| Crystal | Space group | System | Functional | Remark | Room-temperature resistivity [uOhm cm] |
|---|---|---|---|---|---|
| Ti2Zr3HfN6 | P-3m1, no. 164 | - | GGA-PBEsol | - | 17.1 |
| RhZr3Hf2 | R-3m, no. 166 | - | GGA-PBEsol | - | 71.9 |
| GaIn2NSb2 | P3m1, no. 156 | - | r²SCAN | doubtful | 103.0 |
| Ba2SiGe | Amm2, no. 38 | - | r²SCAN | doubtful | 79.8 |
| NbO-type tungsten mononitride | - | (001) biaxial strain, ε = -2% | r²SCAN | - | 17.2 |
| Ti3Cu4Ga2 | P-62m | - | r²SCAN | - | 48.5 |
| W3V5 | Cmmm, no. 65 | in the unit cell of Ta5W3 | r²SCAN | - | 43.9 |
| Cu6NiRh | P4/mmm, no. 123 | - | GGA-PBEsol | - | 7.3 |
| ScZr | Pmma, no. 51 | superlattice with 3/3 periodicity | GGA-PBEsol | - | 123.8 |
| CuCa2SrBa | P4/mmm, no. 123 | - | r²SCAN | - | 44.4 |
| Ti2GeSi | Amm2 | - | GGA-PBEsol | - | 31.6 |
| ZnScCd2 | F-43m, no. 216 | - | GGA-PBEsol | doubtful: two programs disagree under PBEsol | 14.1 |